Computed values

| crystal | space group | theory | remark | E_f [eV per atom] |
|---|---|---|---|---|
| Sc2ZrN3 | Immm | r²SCAN | - | -2.16 |
| CsNdS2 | R-3m | GGA-PBEsol | - | -1.81 |
| Fr2CuAgTiS4 | C222 | PET-MAD-S 1.6+D3(BJ) (machine-learned potential) | - | -1.23 |
| Rb₄Pt₂S₂TeSe | Cm | r²SCAN | - | -1.04 |
| InAl₆P₇ | Imm2 | HSE | - | -0.67 |
| Mg₂ZnCd₃Se₂Te₄ | C2 | r²SCAN | - | -0.82 |
| CuAlSnS4 | I-4 | r²SCAN | - | -0.76 |
| CaHfNi₂ | P4/mmm | PET-OMat-S (machine-learned potential) | - | -0.32 |
| Ga₇P₃As₃Sb | R3m | MACE-MPA-0 (machine-learned potential) | - | -0.33 |
| InGa₂AlO₆ | P1 | r²SCAN+D3(BJ) | - | -2.30 |
| ZrRuSi | Pnma | PET-OMAD-S (machine-learned potential) | - | -0.96 |
| Ru₂NiAl₃ | Cmmm | rSCAN | doubtful: it includes the strain energy of another functional's geometry | -0.78 |
| AlB3Sb4 | Cm | GGA-PBEsol | - | 0.38 |
| LiScPtSn | F-43m | TPSS | - | -0.92 |
| CaBi₂HfO₆ | R3 | MACE-MPA-0 (machine-learned potential) | - | -2.44 |
| As4O2Se3S | P1 | rVV10 | - | -0.49 |
| Ta₃W₂ | I4/mmm | GGA-PBEsol | - | -0.09 |
| Hf₂AgIn | P4/mmm | DFT-LDA | - | -0.15 |
| Mo2RhPt | Pmmm | HSE | doubtful: it includes the strain energy of another functional's geometry | -0.28 |
| ScAgCuZn | F4̄3m | LAK | - | -0.13 |
| MgHgZnSe₃ | Pmm2 | TM | doubtful: it includes the strain energy of another functional's geometry | -0.64 |
| K2TlGaSe6 | Cm | HSE | - | -0.52 |
| Ti₄ZnAlN₂ | P6̄m2 | rVV10 | - | -1.12 |
| TiWB2 | Amm2 | vdW-DF-cx | - | -0.83 |